First-principles data

Within DFT (LDA), the 8-formula-unit perovskite SrZrO3 cell containing 1 Zr in place of Sr and 1 vacant Sr site (lowest-energy supercell configuration found, free of stress, orthorhombic Pmm2, pseudocubic cell edges a ≤ b ≤ c) (remark: not checked against measurements; includes local shifts around the defects) is found to have an average Zr polar off-centering along a of 0.000 Å, an avg. Zr polar shift ∥ b of 0.000 Å and an average polar displacement of Zr along c of 0.094 Å.
perovskite BaZrO3 with 1 Ca for Zr and 1 O vacancy in 8 formula units (lowest arrangement found, stress-free, space group Pm, pseudocubic axes a ≤ b ≤ c) was studied in r2SCAN+rVV10 (remark: not checked against measurements; includes local shifts around the defects), where its average Zr polar off-centering along a equals 0.014 Å, its avg. Zr polar shift ∥ b equals 0.008 Å and its average polar displacement of Zr along c equals 0.000 Å.